crystal; case; method; remark; result
bare Pt(111); "reaction [C5H14NSi]* + HfCl4 → Cl* + [C5H14NSi]HfCl3* at a full inhibitor layer of (dimethylamino)trimethylsilane (bound by SiMe3(NMe2) → SiC5H14N* + ½ H2; 1.8 per nm²), 1.67 nm² cell, gas at 10 Pa"; transition-state theory on r²SCAN+rVV10; "not checked against measurements; from a constrained structure, not a true saddle; the top may be a constrained point on the way into the layer; with estimated vibrations"; "Arrhenius activation energy of the reaction from the adsorbed state (250 °C) 0.30 eV; log10 of the prefactor of the reaction from the adsorbed state in s⁻¹ (250 °C) 12.1; log10 of the rate constant of the reaction from the adsorbed state in s⁻¹ (250 °C) 9.2; log10 of the reverse rate constant in s⁻¹ (250 °C) 2.9; log10 of the forward rate per site in s⁻¹, ignoring the reverse reaction (250 °C) 0.7"
bare W(110); ordered monolayer of the thiol C12H10S (R-SH → RS* + ½ H2, R = biphenyl-4-yl), 4.72 molecules per nm², 2 per cell; rev-vdW-DF2; -; "mean number of bonds to the surface 3 per molecule; mean bond length from the molecule's S to the surface's W 2.45 Å"